Simulation summary

| Crystal | Symmetry | System | Theory | Remark | Result |
|---|---|---|---|---|---|
| ZnInGaZrN₄ | Pm, #6 | - | optB88-vdW | - | enthalpy of formation -0.64 eV/atom |
| ScZrCoZn | P4mm, #99 | +4.5% shear strain between [001] and [100] | WC | - | calculated band gap 0.00 eV |
| Au2AgNiIn2 | C2 | +3% biaxial strain in the (010) plane | HSE06 | doubtful: it relaxed to a cell whose proportions differ from the given one's by over 8% | lowest zone-center optical phonon frequency (negative if imaginary) 33.52 cm⁻¹ |
| FeB-type HfB | Pnma, #62 | - | r2SCAN | without LO-TO splitting | ω_max(Γ) 651 cm⁻¹ |